| crystal | symmetry | method | result |
|---|---|---|---|
| hexagonal RbCoCl₃ | P6₃/mmc | r2SCAN+U+rVV10 | electron density of states mass 18 m_e; effective density of conduction states at 300 K 1.9e+21 per cm³; distance to the next conduction band of its spin 0.00 eV; hole mass 2.9 m_e; hole density of states mass 5.4 m_e; effective density of valence states at 300 K 3.2e+20 per cm³ |
| monoclinic YPd₂Zn₂ | P2₁/m | r2SCAN meta-GGA | formation energy -0.66 eV per atom |
| monoclinic Ti₄Zn₂In₃ | C2/m | r2SCAN meta-GGA | plasma frequency 2.01 eV; rms Fermi velocity 2.73 ×10⁵ m/s; resistivity times mean free path 35.8 ×10⁻¹⁶ Ω m²; lowest plasma frequency 1.38 eV; highest plasma frequency 2.44 eV; resistivity times mean free path along best axis 25.2 ×10⁻¹⁶ Ω m² |
| orthorhombic NbS₂ | Cmcm | r2SCAN+rVV10 | volume 19.6 Å³ per atom |
| tetragonal Rh₅Ir₄Pt | P4/mmm | r2SCAN meta-GGA | mean Bader basin volume (Rh) 13.1 Å³; mean Bader basin volume (Ir) 14.9 Å³; mean Bader basin volume (Pt) 15.8 Å³ |
| orthorhombic Sc₆HfIn₅ | Immm | r2SCAN meta-GGA | states at Fermi level with spin-orbit coupling 0.70 per eV per atom |
| triclinic In₂Ga₃Sn₂ | P-1 | r2SCAN meta-GGA | volume 24.4 Å³ per atom |
| monoclinic CrNbO₄ | C2/m | HSE06 hybrid DFT | sizes of the largest moments within atomic spheres (Cr) 2.37 μB |
| hexagonal Hf₃Zr₃GeSb₂ | P-62m | r2SCAN meta-GGA | formation energy -0.65 eV per atom |
| orthorhombic ScTe₃ | Cmcm | r2SCAN+rVV10 | mean Bader basin volume (Sc) 12.4 Å³; mean Bader basin volume (Te) 33.2 Å³ |
| tetragonal GdRhPO | P4/nmm | r2SCAN meta-GGA | theoretical band gap 0.00 eV |
| tetragonal FeRhGa₂ | P4/mmm | r2SCAN meta-GGA | bulk modulus 158 GPa |
| SrCuF4 | Cmc21 | r2SCAN meta-GGA | distance to the next valence band of its spin 0.00 eV |
| rhombohedral BaTa₂O₃(AsO₄)₂ | R-3m | r2SCAN meta-GGA | shear modulus 50.5 GPa; Young's modulus 126 GPa; Poisson ratio 0.25; density 5.51 g/cm³; hydrostatic bulk modulus 75.9 GPa; universal anisotropy index 0.72 |
| orthorhombic Mn₂CoSn | Imm2 | r2SCAN meta-GGA | field gradient Vzz (Co) -2.79 ×10²¹ V/m²; field gradient's asymmetry (Co) 0.78; quadrupole coupling size (Co) 28.3 MHz; highest NQR line (Co) 5.67 MHz; field gradient Vzz (Sn) -4.49 ×10²¹ V/m²; field gradient's asymmetry (Sn) 0.30 |
| monoclinic RbHIBr | Pm | HSE06 hybrid DFT | theoretical least direct gap 4.91 eV; theoretical band gap with spin-orbit coupling 4.66 eV; theoretical least direct gap with spin-orbit coupling 4.66 eV |
| hexagonal TiCu₂P₂ | P6₃/mmc | r2SCAN meta-GGA | mean Bader basin volume (Ti) 10.3 Å³; mean Bader basin volume (Cu) 12.0 Å³; mean Bader basin volume (P) 18.7 Å³ |
| tetragonal ScHfZnIn | P4mm | r2SCAN meta-GGA | absorption of a small sphere in water (400 to 700 nm) 16 μm²/μm³; absorption of a small sphere in water (700 to 1350 nm) 5.5 μm²/μm³ |
| orthorhombic Ti₂PdZn₃ | Fmmm | r2SCAN meta-GGA | elastic constant (C11) 134 GPa; elastic constant (C12) 86.2 GPa; elastic constant (C13) 83.9 GPa; elastic constant (C22) 246 GPa; elastic constant (C23) 89.1 GPa; elastic constant (C33) 251 GPa |
| orthorhombic CrPO₄ | Pnma | r2SCAN + SOC | orbital moments (spins along c, Cr) -0.028 μB; orbital moments (spins along a, Cr) -0.029 μB |
| orthorhombic TlNiUS₃ | Cmcm | r2SCAN meta-GGA | states at the Fermi level 0.27 per eV per atom |
| Ag2PdSnF8 | P-1 | r2SCAN shifted to the HSE06 gap | refractive index at 589 nm (at 43° from b) 1.61; refractive index at 589 nm (at 23° from c) 1.67; refractive index at 589 nm (at 48° from a) 1.90 |
| monoclinic RbRh₃S₅ | C2/m | r2SCAN shifted to the HSE06 gap | refractive index at 589 nm (at 22° from a) 4.00; refractive index at 589 nm (at 12° from c) 4.40; refractive index at 589 nm (along b) 4.92 |
| triclinic GaPSe₃S | P1 | r2SCAN + SOC | valence spin splitting 4 meV; valence spin splitting coefficient α 0.15 eV Å; conduction spin splitting 0.00 meV; conduction spin splitting coefficient α 0.07 eV Å |